Computed values

compound & space group & system & method & remark & result \\
\hline
IrCo5 & P-62m & +1.2% shear strain between [1-100] and [0001] & vdW-DF-C09 & - & electronic DOS in a window of about ±0.2 eV centered on the Fermi energy 1.342 states/eV per atom; spin polarization near the Fermi level 2.18 %; max. atomic spin moment m_s 1.589 μB \\
Sr2HfNbO6 & P4/mmm & - & DFT-LDA & - & electronic DOS in a window of about ±0.2 eV centered on the Fermi energy 0.233 states/eV per atom \\
FeUSe3 & Cmcm, #63 & - & GGA-PBEsol & doubtful & electronic DOS in a window of about ±0.2 eV centered on the Fermi energy 1.769 states/eV per atom; spin polarization near the Fermi level 36.15 % \\
AuGe4 & Ccce, #68 & - & r²SCAN & doubtful: the k-mesh, or the interpolation on it, may be too coarse & electronic DOS in a window of about ±0.2 eV centered on the Fermi energy 0.399 states/eV per atom \\